r2SCAN+U+rVV10 run on triclinic CoC8O4F4·4H2O(011) (P-1), F-terminated, with H beneath finished: surface energy = 0.25 J/m2
HSE06 run on β-Ga2O3, oxygen-site fluorine next to gallium-site silicon finished: binding energy (positive if they attract) (Fermi level at the host's own trapped hole's level) = -0.72 eV, binding energy (positive if they attract) (Fermi level at mid-gap) = -0.72 eV, binding energy (positive if they attract) (Fermi level at the conduction band's bottom) = -0.72 eV, binding energy (positive if they attract) (between neutral defects) = -0.72 eV
r²SCAN run on cubic CaPt4Au(100) (F-43m), terminated by half a layer of Ca, with 2 Pt beneath finished: tensile surface stress averaged over directions = 2.7 N/m
r²SCAN run on monoclinic CaMoO4(110) (C2/m), O-terminated, with O and Ca beneath, from the bulk band edges finished: ionization potential = 7.06 eV
r2SCAN with HSE06 band edges run on rhombohedral ZnInGaO4 (R3m), indium-site potassium (remark: further charges may be stable) finished: unpaired electrons (charge -1) = 1, unpaired electrons (charge -2) = 0.00
r2SCAN with HSE06 band edges run on Zn2SeS (R3m), F on S's site, in the growth that favours it most finished: formation energy with Fermi level at valence band top (charge +1) = -0.26 eV, formation energy with Fermi level at valence band top (charge -1) = 3.70 eV
r2SCAN with HSE06 band edges run on tetragonal Zn2SnSiAs4 (I-4), tin-site antimony, in the growth that favours it most finished: formation energy with Fermi level in mid gap = 0.66 eV
r2SCAN with HSE06 band edges run on orthorhombic Ca2BiO2(AsO4) (Cmc21), arsenic-site molybdenum finished: transition level above valence band (+1/0) = 2.99 eV, transition level below conduction band (+1/0) = 1.54 eV, transition level above valence band (0/-1) = 3.75 eV, transition level below conduction band (0/-1) = 0.78 eV
r²SCAN run on tetragonal Tb2BiO2(101) (I4/mmm), terminated by half a layer of Bi, with O beneath finished: tensile surface stress averaged over directions = 0.8 N/m
r2SCAN+rVV10 with HSE06 band edges run on Sr5Al2Sb6 (Pnma), interstitial H (remark: further charges may be stable) finished: transition level above valence band (+1/-1) = 0.37 eV, transition level below conduction band (+1/-1) = 0.92 eV
r2SCAN with HSE06 band edges run on monoclinic PrHo3S6 (P21/m), holmium vacancy, site 2e at 0.44 0.25 0.33 (remark: further charges may be stable; 4f levels left out) finished: transition level above valence band (+2/+1) = 0.03 eV, transition level below conduction band (+2/+1) = 1.77 eV, transition level above valence band (+1/-1) = 0.75 eV, transition level below conduction band (+1/-1) = 1.04 eV, transition level above valence band (-1/-3) = 1.03 eV, transition level below conduction band (-1/-3) = 0.76 eV
r²SCAN run on trigonal Ca4Ta2O9 (P-3c1), neutral oxygen vacancy, site 6f at 0.26 0 0.25, O-rich finished: formation energy = 6.33 eV
r²SCAN run on Sr2Co2O5 (Cc), (010) surface, ending in 2 O over O, from the bulk band edges finished: ionization potential = 4.99 eV
r2SCAN+rVV10 run on monoclinic KPrSiS4(001) (P21), K-terminated, with S beneath, from the bulk band edges (remark: 4f levels left out) finished: electron affinity = 1.66 eV
r²SCAN run on tetragonal Zr5BN4(310) (I4/m), Zr5BN4-terminated, with Zr5BN4 beneath finished: tensile surface stress averaged over directions = 2.8 N/m
HSE06 run on Ge(Se0.896S0.104)2 (Fdd2), chemically disordered alloy finished: gaps to the conduction edge at other points (near k = (0, 0, 0.29)) = 2.58 eV, gaps to the conduction edge at other points (zone-boundary point k = (0, 1, 0)) = 2.70 eV